Calculated properties

α-cristobalite SiO₂(101) with 4.9 Q3 silanols (single Si-OH) per nm², reaction O-H* + SbBr3 → O-SbBr2* + HBr (first ligand exchange), in-plane supercell area 1.63 nm²
functional: transition-state theory on ωB97M-V//r²SCAN+rVV10 with a CCSD(T) cluster correction
remark: r2SCAN+rVV10 missed its lab check on barriers; a higher saddle may lie on the way; the products lie above the transition state
lg(r/s⁻¹) per free surface site, gas → TS, 1 Torr, 100 °C: -1.4
lg(r/s⁻¹) per free surface site, gas → TS, 1 Torr, 200 °C: -1.1
lg(r/s⁻¹) per free surface site, gas → TS, 1 Torr, 300 °C: -0.9
lg(r/s⁻¹) per free surface site, gas → TS, 1 Torr, 400 °C: -0.7
base-10 logarithm of the rate constant (s⁻¹) at 100 °C, with the adsorbed state as the initial state: 2.1
base-10 logarithm of the rate constant (s⁻¹) at 200 °C, with the adsorbed state as the initial state: 4.2

tetragonal O₃SrTi, Pd_Ti center, charge -2, spin 1, about Ci symmetry, nucleus: Ti with 6 O at 1.80 to 2.02 Å, 3.89 Å from the atom with the most spin, mean of 2 alike
functional: HSE06
remark: hardly checked against measurements for such a metal; some of the distortion may be the host's own; the orbital term is left out, and may be large
A_dip(⁴⁷Ti) (A∥ = A_iso + 2A_dip): -0.61 MHz

first intermediate in the aqueous cleavage of the Si-O bond of Si(OH)F2-OH by HF with HCl, 3 further explicit waters, etchant at 1 mol/L, its parts already together, associative path; at this point: adduct
functional: ωB97M-V/SMD//B3LYP-D4
Wiberg bond order between the central Si and the leaving O: 0.66
net atomic charge of the silicon centre from intrinsic atomic orbitals: 2.02 e
leaving O atom charge (IAO): -0.85 e

the product complex of the gas-phase protolysis TaH2(NH2)Cp2 + NH3 → TaH(NH2)2Cp2 + H2, singlet
functional: PW6B95-D3(BJ)//ωB97X-D3(BJ)
remark: not checked against measurements
enthalpy minus the summed enthalpies of the isolated reactants, all at 298 K: 11.7 kJ mol⁻¹

Cu2Al3 (P-3m1), free-standing 2.99 nm thick (0001) film, 30 atomic layers, both faces Al-terminated and cut 0.95 Å above the next Cu layer
functional: r2SCAN
remark: not checked against measurements; magnetic here, unlike the bulk, perhaps spuriously
per-atom excess energy E_exc vs. bulk (0 K): 0.082 eV atom⁻¹
surface excess energy based on nominal area at 0 K: 1.35 J/m^2

monoclinic O₂Zr (P2₁/c, No. 14), Oᵢ-Cl_O complex, -2 charge state, spin-1/2, at the O site with 3 Zr neighbors at an average distance of 2.09 Å, near-C1 symmetry
functional: HSE06
combined contribution of all chlorine atoms to the net spin magnetisation: 0.01 electrons
combined contribution of all oxygen atoms to the net spin magnetisation: 0.27 electrons
combined contribution of all zirconium atoms to the net spin magnetisation: 0.71 electrons

hexagonal GaN, Fᵢ-Ge_Ga complex, charge +1, spin 1/2, about C1 symmetry, nucleus: N with 3 Ga at 1.89 to 1.95 Å and 1 F at 2.15 Å, with the most spin
functional: HSE06
remark: this charge is never the stable one
¹⁴N HFC principal value Aii (lowest in magnitude): -6.98 MHz
intermediate-magnitude principal value of the ¹⁴N hyperfine tensor: -7.14 MHz
principal ¹⁴N hyperfine coupling constant of largest magnitude: 110 MHz
core-polarization contribution to the ¹⁴N isotropic hyperfine coupling constant: -40.0 MHz

non-crystalline In-Zn oxide of metal composition In:Zn = 1:1, O atom (bonded to 2 In and 2 Zn; 2.84 Å from the defect) at an O vacancy holding one H (charge -1; as H on metal; the missing O was bonded to 1 In and 2 Zn; nearest metals Zn at 1.7 Å, Zn at 1.9 Å, In at 2.1 Å, Zn at 3.3 Å and Zn at 3.5 Å)
functional: LAK on r²SCAN geometries
remark: such values missed their lab check; a learned potential made the glass; it may ionize in a larger cell; metals trap two of the electrons, and in HSE06 such forms are almost never as stable as charge +1
¹⁷O quadrupole coupling constant (C_Q): -1.20 MHz